Simulation summary

According to r2SCAN on r2SCAN+rVV10 geometries, a surface Hf atom (bonded to 6 O, and to O of the adsorbate; 1.8 Å below the adsorbate-free surface's top heavy atom) beside intact adsorbed COS on hydroxylated monoclinic HfO2(-111) surface (2.3 terminal OH/nm², 2.3 bridging OH/nm²) (coverage 0.76 per nm²) (remark: at best metastable, as a reacted form is lower) has a ground-state Bader charge of Hf of 2.65 e and a Bader charge on Hf in the core-hole state, including the charge of the hole of 2.78 e.